First-principles data

| Formula | Symmetry | Functional | Maximum site-projected spin moment [Bohr magnetons] |
|---|---|---|---|
| Ni2Ag3Sn2 | Pnma | DFT (PBE) | 0.000 |
| Ni2Si2O7 | C2/m | PBE+U | 1.590 |
| Ca2PbMnO6 | I4/m | DFT (PBE) | 2.865 |
| Sr2Fe7F18 | P-1 | r2SCAN meta-GGA | 3.690 |